DFT results

Compound, Symmetry, Functional, Largest atomic moment [μB], Magnetisation [T], Lead of parallel spins over the best other order [meV per magnetic atom], measured
cubic barium nickel tungstate (Ba2NiWO6), Fm-3m, DFT (r2SCAN), 1.68, 0.00, -21, "ordered moment = 2.3 μB (perovskite, for Ni, neutron diffraction)"